Formula & Space group & Theory & Remark & Hole mass (harmonic mean over directions) [m_e] \\
\hline
SnP2O6F2 & P-3 & r²SCAN+D3(BJ) & doubtful & 3.343 \\